| compound | space group | case | functional | remark | result | experiment |
|---|---|---|---|---|---|---|
| Ca₂MgCu₄ | I4/mcm | cadmium replacing magnesium, 1 of 4 replaced | SevenNet-0 (machine-learned potential) | - | energy of substitution 0.02 eV | - |
| Mg3Pd2Ag3 | P-62m | (10-10) surface, 18.8 Å film | r²SCAN+SOC | doubtful: it includes the strain energy of another functional's geometry | surface energy per unit area 1.27 J/m² | - |
| MnRuIn₂Sn₂ | P42₁2 | - | r2SCAN | doubtful: it includes the strain energy of another functional's geometry | RuInSn–MnInSn mixing energy (P4/mbm endmembers as reference) -44.77 meV per atom | - |
| (010)-oriented MnAl₂ surface | Fddd | 5.9-Å-thick slab | PBEsol | - | average nearest-neighbor distance ⟨dNN⟩ 2.509 Å; extent of the slab's atomic coordinates along the surface normal 5.124 Å; closest atom–atom distance 2.466 Å | - |
| (010)-oriented MnFeB₂ surface | Amm2 | 7.2-Å-thick slab | HSE06 | - | calculated band gap Eg 0.00 eV | - |
| (110)-oriented Cs₂Ni₃S₄ surface | Fmmm | 10.1-Å-thick slab | HSE06 | doubtful: the run may have ended in a false, metastable or unconverged electronic or spin state | work function φ 3.47 eV | - |
| In₂GeSiO₇ | Cm | - | PBEsol | - | calculated widest gap in the density of states around EF 2.466 eV; calculated electronic gap between occupied and empty levels 2.466 eV | - |
| Ti₅Si₃O | P6₃/mcm | - | r²SCAN+D3(BJ)-ATM | - | DOS within ~0.4 eV of EF 0.495 states/eV per atom | - |
| Ti₆ZnBi | P-6m2 | antimony replacing bismuth, 1 of 6 replaced | r2SCAN | - | energy of substitution -1.27 eV | - |
| Ta5WC6 | C2/m | neutral C vacancy (next to 6 Ta), 36-atom cell | r2SCAN | - | mean outward NN displacement Δr around the defect 0.042 Å; largest displacement of a host atom 0.074 Å | - |
| Mg₂SiO₄ | Fd-3m | hafnium replacing magnesium, 1 of 8 replaced | DSH | - | calculated widest gap in the density of states around EF 5.580 eV; calculated electronic gap between occupied and empty levels 3.280 eV | undoped Mg2SiO4 (forsterite, Pnma): band gap = 8.7 eV (300 K, normal-incidence specular reflectance) |
| ordered CaMg₀.₅Zn₁.₅ | P6₃/mmc | cadmium replacing magnesium, 1 of 6 replaced | rev-vdW-DF2 | - | DOS within ~0.4 eV of EF 0.550 states/eV per atom | - |
| V3O7 | Pmmn | Cl substituting for O (site 1 of 3), 1 in 28 | r²SCAN+rVV10 | - | energy of substitution 1.31 eV | - |
| (010)-oriented La₂AlSi surface | Amm2 | 11.2-Å-thick slab | PET-OMAD-S (machine-learned potential) | - | surface energy per unit area 0.89 J/m² | - |
| CaCuIn2 | Cmcm | - | PBEsol | - | ΔHf -0.36 eV atom⁻¹ | - |
| (100)-oriented CaNi₂Ga₂ surface | P4/nmm | 8.2-Å-thick slab | HSE06 | - | DOS within ~0.2 eV of EF 0.433 states/eV per atom | - |